Calculated properties

## LiBaAlBi₂ (I-4m2, No. 119)
r2SCAN+rVV10 results
cell volume per atom: 29.4 Å³/atom